| compound | symmetry | functional | formation energy referenced to the Cm phases of Ga₆AsSb₅ and In₆AsSb₅ [meV per atom] |
|---|---|---|---|
| InGa₅AsSb₅ | Cm | r²SCAN | 9.819 |